Simulation summary

monoclinic Ca$_{2}$La$_{2}$CuAgP$_{4}$ (space group Cm, no. 8); PBEsol; bulk modulus B: 62 GPa
monoclinic ordered Ba$_{1.5}$Sr$_{0.5}$ZnBiSb (space group Pm, no. 6); PBEsol; bulk modulus B: 33 GPa
cubic Ba$_{2}$FeSbO$_{6}$ (space group Fm-3m, no. 225); HSE06 (remark: not the ground state); bulk modulus B: 158 GPa
triclinic ordered PtI$_{0.75}$Br$_{1.25}$ (space group P1, no. 1); PET-OMat-S (machine-learned potential); bulk modulus B: 4 GPa
orthorhombic Pd$_{4}$ZnCuAl$_{2}$ (space group Cmmm, no. 65); HISS; bulk modulus B: 164 GPa
monoclinic ordered Na$_{0.5}$Li$_{0.5}$CaSb$_{0.5}$P$_{0.5}$ (space group Pm, no. 6); HSEsol; bulk modulus B: 36 GPa
hexagonal Y$_{2}$ScGa$_{6}$ (space group P6/mmm, no. 191); HSE06; bulk modulus B: 81 GPa
NbRuP (space group F-43m); PBEsol; bulk modulus B: 218 GPa
orthorhombic C$_{3}$Ge$_{2}$Si (space group Imm2, no. 44); PBEsol; bulk modulus B: 181 GPa
monoclinic Cd$_{2}$MgSTe$_{2}$ (space group Cm, no. 8); PBEsol; bulk modulus B: 45 GPa
orthorhombic ordered ZnS$_{0.5}$Se$_{0.25}$Te$_{0.25}$ (space group Amm2, no. 38); SevenNet-0+D3(BJ) (machine-learned potential); bulk modulus B: 64 GPa
hexagonal CsZnP (space group P-6m2, no. 187); PBEsol; bulk modulus B: 39 GPa
RaTe3 (space group P-421m); PBEsol+SOC; bulk modulus B: 30 GPa
monoclinic In$_{2}$Ga$_{2}$PSbAsN (space group Pm, no. 6); PET-OMat-S (machine-learned potential); bulk modulus B: 60 GPa
triclinic H$_{2}$AlBr$_{5}$ (space group P1, no. 1); rVV10; bulk modulus B: 9 GPa
monoclinic Ba$_{2}$Y$_{2}$O$_{5}$ (space group C2/m, no. 12); BEEF-vdW; bulk modulus B: 95 GPa